Calculated properties

HSE12s run on Ba7 Pb2 Sr1 Te10 (No. 38) (remark: doubtful: it includes the strain energy of another functional's geometry) finished: enthalpy of mixing ΔH_mix from the I4/mmm end members Sr4PbTe5 and Ba4PbTe5 = 6.282 meV/atom